- FeO3Y (space group R-3c): PBEsol+DMFT largest lasting moment of a d shell in the paramagnet 4.638 μB, largest instantaneous moment of a d shell 4.670 μB
- Co2In2Pd3 (space group C2/m), -1.5% isotropic strain within the (100) plane: PBEsol+DMFT largest lasting moment of a d shell in the paramagnet 1.224 μB, largest instantaneous moment of a d shell 1.719 μB, mass enhancement of the quasiparticles 3.594
- Fe4Pd3Pt (space group C2/m): PBEsol+DMFT largest lasting moment of a d shell in the paramagnet 2.698 μB, largest instantaneous moment of a d shell 2.870 μB
- MnPt2Zr (space group Pmmm): PBEsol+DMFT (remark: not the ground state) largest lasting moment of a d shell in the paramagnet 2.992 μB, largest instantaneous moment of a d shell 3.285 μB